Computed values

GGA-PBEsol run on B₂O₆SnTi in R3̄, no. 148, -0.8% biaxial strain in the (11-20) plane (remark: without LO-TO splitting) finished: highest zone-center phonon frequency = 1218 cm-1
GGA-PBEsol run on I₆SnZr in R3̄, no. 148 (remark: without LO-TO splitting) finished: highest zone-center phonon frequency = 161 cm-1